Computed values

crystal, space group, case, theory, minimum optical phonon frequency ω_min at the Γ point (imaginary modes negative) [cm⁻¹]
monoclinic AsNSr6, C2/m, uniaxial strain ε = -3% along [100], r²SCAN, 51.01
V5Zn, Cmmm, on the lattice of V5Au, r²SCAN, 122.7
Ca10CuAg, I4/mmm, -1.2% biaxial strain in the (110) plane, r²SCAN, 50.30
CdZn4O5, R3m, "+3% biaxial strain in the (0001) plane, other dimensions held", HSE06, 48.40